Formula; Case; Theory; Net magnetic moment [μB/atom]
tetragonal copper nitroprusside (CuFeC5N6O); under biaxial strain of +1.6% in the (110) plane; WC; 0.07